Simulation summary

According to a mean-field microkinetic model on RPBE//rev-vdW-DF2 (worse than guessing on published processes), thermal ALD of Ru on Ru(0001) from Ru(EtCp)(dmpd), then O2, then NH3 (doses: 10 Pa for 2 s then 100 Pa for 10 s then 100 Pa for 10 s, with 5 s purges, dmpd: 2,4-dimethylpentadienyl) (remark: this model missed its lab check; the model has no sink for the precursor's carbon, so any that stays limits growth; etching; that may be false, as this functional puts deposition too far uphill; etching may be this functional's error) has a net Ru growth per cycle (400 °C) of -1.2 atoms/nm².